TaCoAl2 (space group P4/mmm, #123) by v2-sregTM => density of states within about 0.2 eV of the Fermi energy 0.450 states/eV per atom, Fermi-surface average of vF 3.333 10⁵ m/s
Ga8N5P3 (space group P3m1, #156), C_{N} defect (site 1 of 5), 1 in 15 by mBEEF (remark: doubtful: it includes the strain energy of another functional's geometry) => ΔE_sub 1.76 eV
Cu2Sb-type MnAlGe, Cr_{Mn} defect, 1 in 8 by r2SCAN => density of states within about 0.4 eV of the Fermi energy 0.308 states/eV per atom, spin polarization P close to the Fermi level 27.24 %, M_tot per cell 17.83 Bohr magnetons, largest single-site spin moment (m_max) 2.600 Bohr magnetons
MgCu2GeSe4 (space group I-42m, #121) by HSE06 => computed largest gap near EF 1.229 eV, computed electronic gap between occupied and empty levels 1.229 eV
Cu2ZrS3, Se_{S} defect (next to 2 Cu and 2 Zr) in a sheet, 1 in 18 by HSE12 => conduction band minimum below the vacuum level 4.30 eV
Hf2NiAsP (space group P6_3/mmc, #194), Ag_{Ni} defect, 1 in 6 by PBEsol (remark: doubtful) => ΔE_sub 2.93 eV
In3Ga3S2Te4 (space group Cm, #8), two-dimensional crystal, 1 layer by GW (G0W0 from PBEsol) => computed lowest direct bandgap 2.495 eV
Sn2PtS6 (space group C2/m, #12) by SevenNet-l3i5+D3(BJ) (machine-learned potential) => volume 20.7 Å3/atom